compound & space group & system & theory & remark & result \\
\hline
Si(100)-(2×1):H,NH2 with one of each on every dimer and all NH2 along the same edge of the row & - & surface Si atom (bonded to H and 2 Si, and to C of the adsorbate; 1.6 Å below the adsorbate-free surface's top heavy atom) beside reacted C2H4 (inserted into a surface Si-Si bond), surface concentration Γ = 0.85 nm⁻² & r2SCAN on r2SCAN+rVV10 geometries & other products may be lower & ground-state Bader charge of Si 1.29 e; net Bader charge of the core-ionized silicon atom, core-hole charge included 0.01 e \\
4H-silicon carbide & P63mc & C vacancy next to a Sc dopant on a Si site, polytype 4H, defect charge -1, positions: C (4-fold Si coordination, 1.88-1.90 Å) and Si (4-fold C coordination, 1.88-1.89 Å) & r2SCAN & the ground state's spin is unsure; the vacancy's electrons may be shared out unevenly & average partial charge from Bader analysis of 4 silicon atoms 3.3 Å away from the defect center 2.74 e; Bader effective charge of an individual Si atom at a distance of 3.4 Å from the defect center 2.73 e; average partial charge from Bader analysis of 2 carbon atoms 3.7 Å away from the defect center -2.73 e; Bader effective charge of an individual Si atom at a distance of 4.0 Å from the defect center 2.75 e \\